Calculated properties

formula; space group; system; theory; vacuum work function [eV]
ZrTa2WC4; R3m; (11-20) surface, 4.7 Å film; HSE03; 4.02
ZrIrCu; Cmcm; (100) surface, 8.4 Å film; r2SCAN+SOC; 4.35